interstitial hydrogen near the interface of amorphous Al2O3 on (-201) β-Ga2O3, 0.2 Å into the β-Ga2O3 from interface 1, bonded to 1 O at charge +1, bonded to 3 Al at charge -1, Fermi level at the VBM of β-Ga2O3, against H2 molecules by DFT-HSE06 (remark: one site in one model; includes a wider rearrangement of the stack; not converged with the cell's size; not checked against measurements) -> E_form(q = +1) -3.11 eV
cubic Rh (Fm-3m), Ru_Rh-O_i pair, supercell, N_sites = 108 by DFT-r2SCAN (remark: not checked against measurements) -> binding energy (most stable structure identified, positive for attraction and negative for repulsion) 0.140 eV
θ-TaN(0001), with a full layer of NH in the places of the next N, surface N atom (bonded to 3 Ta, and to Si of the adsorbate; 0.1 Å above the adsorbate-free surface's top heavy atom) beside the adsorbed product of the step N-H* + SiMe3(NMe2) → N-SiMe3* + HNMe2, adsorbed at an areal density of 1.12/nm² by r2SCAN ΔSCF on r2SCAN+rVV10 geometries (remark: its lab check passed, but had no case like this; an idealized termination; the program warned about the relaxation's electronic state; the slab is probably too thin, so it may be 0.4 eV off; the product may have lower forms) -> N 1s core-level binding energy relative to EF (calibrated against one experimental peak) 396.03 eV, nitrogen 1s core-electron binding energy shift (ΔCEBE) from the same level in the substrate -1.87 eV, initial-state contribution to the N 1s core-level shift relative to the substrate peak -1.94 eV, screening component of the substrate-referenced nitrogen 1s binding-energy shift 0.07 eV
low-cristobalite SiO2(101) carrying 4.9 single (Q³) SiOH groups per 100 Å², reaction Ge-O-H* + Zr(NMe2)4 → Ge-O-Zr(NMe2)3* + HNMe2 (next cycle's ligand exchange; following O-H* + GeCl4 → O-GeCl3* + HCl and then O-GeCl3* + H2O → O-GeCl2(OH)* + HCl and then O-GeCl2(OH)* + H2O → O-GeCl(OH)2* + HCl and then O-GeCl(OH)2* + H2O → O-Ge(OH)3* + HCl; the grafted Ge is bonded to one O of the surface), 1.63 nm² surface cell by r2SCAN+rVV10 (remark: this method missed its lab check on barriers; no saddle was found; the barrier from the intact adsorbed state is unknown) -> ETS − EIS (activation barrier from the start of the path) 0.00 eV, overall energy barrier including desorption (largest rise from any state to a subsequent one) 0.62 eV
aqueous [WO(C6H4O2)(OH)(H2O)2], octahedral, doublet, ligand bound by 2 phenolic O; ligand, in any protonation state: catecholate by ωB97M-V/SMD//B3LYP-D4 with 12 explicit outer waters -> net IAO charge on the outer-sphere waters 0.11 e
hydroxylated m-HfO2(-111) (2.3 terminal OH, 2.3 bridging OH and 2.3 H2O nm⁻²), reaction O-H* + MoO2Cl2 → O-MoO2Cl* + HCl (first ligand exchange), 1.31 nm² surface cell by r2SCAN+rVV10 -> calculated band gap of the thin slab before the reaction step (surface states included) 4.82 eV
a-InGaZnO (In:Ga:Zn = 3:2:1), Ga atom (bonded to 5 O at 1.84 to 2.19 Å), sample 7, generated by quenching, no defect introduced by DFT-r2SCAN (remark: such values missed their lab check; a learned potential made the glass; the sign means little, as η is near 1) -> C_Q (e²qQ/h) of ⁷¹Ga -17.5 MHz, asymmetry ηQ of the quadrupole coupling tensor 0.92
chd adsorbed on Ru(0001) precovered with 1.9 (MeCp) per nm², 1.59 nm² cell, chd: 1,3-cyclohexadiene by r2SCAN+rVV10//rev-vdW-DF2 (remark: the same calculation in rev-vdW-DF2 missed its lab check on clean surfaces) -> E_ads (negative if bound) -2.41 eV
cubic RuTi (Pm-3m), vacancy-assisted gold migration, Ru-site substitutional–vacancy pair, vacancy also on the Ru site by PBEsol on r2SCAN geometries (remark: not checked against measurements) -> impurity–vacancy binding energy (positive if attractive) 0.24 eV
monolayer 1T-ZrS2 by r2SCAN+rVV10 (remark: a thin slab's edges, which may be those of its other face) -> valence band maximum relative to the vacuum level -6.80 eV, conduction band minimum relative to the vacuum level -5.26 eV
W (Im-3m), ordered P-for-W substitution (1 per 16 W sites), neutral W15P supercell, space group Pm-3m, uniaxial tension along [100], transverse stresses relaxed by DFT-r2SCAN -> spacing of the W-W neighbours stretched most by the load at 0% strain in tension 3.165 Å, spacing of the W-W neighbours stretched most by the load at 1% strain in tension 3.195 Å, spacing of the W-W neighbours stretched most by the load at 2.5% strain in tension 3.241 Å, spacing of the W-W neighbours stretched most by the load at 5% strain in tension 3.318 Å, spacing of the W-W neighbours stretched most by the load at 7.5% strain in tension 3.395 Å, spacing of the W-W neighbours stretched most by the load at 10% strain in tension 3.470 Å
amorphous TiSi2O6 network, reaction Si-O + H2O → Si-OH + H-O of one molecule with one Si-O bond, bond with the minimum transition-state energy among those sampled by rev-vdW-DF2 on r2SCAN+rVV10 geometries (remark: barely checked against measurements; a learned potential made the glass; probably about 0.2 eV too low, to judge by coupled cluster on molecules; the search is unsure in glasses with a metal; the attacked bond doesn't fully break; includes the molecule's move from another atom, where it may react more easily) -> activation energy Ea from the lowest-energy pre-reaction state at the bond 0.80 eV